| Formula | System | Functional | Remark | Minimum adsorbate–surface Al–Co distance [angstrom] | Nearest-neighbour distance from adsorbate Al to surface Al [angstrom] | Minimum adsorbate–surface H–Co distance [angstrom] | Minimum adsorbate–surface H–Al distance [angstrom] | r(Al–N) within the adsorbate [angstrom] | r(C–N) within the adsorbate [angstrom] |
|---|---|---|---|---|---|---|---|---|---|
| AlH3(N(CH3)3) adsorbed on Al/Co-terminated CoAl(110) precovered with 6.6 Cl per nm² | cell cross-section 0.91 nm^2 | rev-vdW-DF2 | the layer rearranges into a higher form than its reference, and a lower one may exist | 2.46 | 2.66 | 1.56 | 1.70 | 2.10 | 1.49 |